Q: What does r2SCAN with half a core hole give for an O atom (neighbours Ga at 1.87 Å (which has 4 O), Ga at 2.02 Å (5 O), In at 2.27 Å (6 O), In at 2.45 Å (6 O)) in amorphous-phase InGaZnO4 (pristine, quenched model 4, 1 eV broadening, energies calibrated against the measured ZnO peak) (remark: not checked against measurements; a learned potential made the glass)?
A: The O K-edge XAS peak cross-section (1st of 2 peaks) is 1.23 Mb and the absolute height of the 2nd of 2 peaks in the oxygen K-edge absorption spectrum is 0.97 Mb.